| crystal | case | theory | remark | E$_{IS}$ relative to neutral site + NH$_3$(g) [eV] | energy of the transition state with respect to the neutral site plus free NH$_3$ [eV] | E$_{FS}$ relative to neutral site + NH$_3$(g) [eV] |
|---|---|---|---|---|---|---|
| ordinary near-interfacial Si-Si bond in atomistic model 3 of SiO$_2$ on a Si(001) substrate | 1.6 Å into the Si from interface 1, total charge 0, reaction: Si-Si + NH3 → Si-NH2 + H-Si | hybrid DFT (HSE06) | one path at one site in one model; not checked against measurements | 0.20 | 3.00 | 1.32 |